Simulation summary

Q: What does DFT-HSE06 give for Cu2HgSnSe2S2 in Fmm2 (remark: doubtful: it includes the strain energy of another functional's geometry)?
A: The energy relative to the composition-weighted average of Cu₂HgSnSe₄ and Cu₂HgSnS₄ in their I4̄2m forms is 6.577 meV atom⁻¹.

Q: What does DFT-r2SCAN give for Cu2HgSnSe3S in Cm?
A: The energy relative to the composition-weighted average of Cu₂HgSnSe₄ and Cu₂HgSnS₄ in their I4̄2m forms is 1.956 meV atom⁻¹.